Simulation summary

Zr3Co2Ga4 in C2/m, (010) face, t_film = 8.1 Å
functional: HSE06
remark: doubtful: it includes the strain energy of another functional's geometry
surface energy σ: 2.0 J m⁻²